Crystal; Symmetry; Functional; Result
C20H24Br2N8O6S2; P-1; r²SCAN+rVV10 shifted to the HSE06 gap; "refractive index at 589 nm in a direction 27° from the b axis 1.59; RI at 589 nm (vibration direction 36° from a) 1.77; n(589 nm) at 28° from c 2.10"
Cd2(SeO3)F2; Pnma; r²SCAN shifted to the HSE06 gap; "refractive index along the a axis at 589 nm 1.79; real part of the refractive index for E ∥ b at 589 nm 1.83; refractive index n in the crystallographic c direction at λ = 589 nm 1.73"
MoPu3Na4N8; Cm; r²SCAN shifted to the HSE06 gap; "RI at 589 nm (vibration direction 46° from a) 2.53; n(589 nm) at 12° from c 2.70; real part of the refractive index for E ∥ b at 589 nm 3.09"
Ca2MnN3; Cmce; r²SCAN shifted to the HSE06 gap; "refractive index along the a axis at 589 nm 3.82; real part of the refractive index for E ∥ b at 589 nm 3.09; refractive index n in the crystallographic c direction at λ = 589 nm 3.56"